DFT results

Fe1 Mn2 Ni2 Pt1 [P4mm]; PBEsol; elastic tensor component C13 172.8 GPa; elastic tensor component C33 245.4 GPa; elastic tensor component C44 119.7 GPa; largest atomic spin magnetic moment 3.489 Bohr magnetons; ν_VRH 0.314; longitudinal acoustic velocity (polycrystalline average) 5.244 km s⁻¹
Cs4 S14 Ti3 [C2/c]; HSE06; computed largest spacing between adjacent energy levels near the Fermi level 2.343 eV; computed HOMO-LUMO energy gap ΔEHL 2.343 eV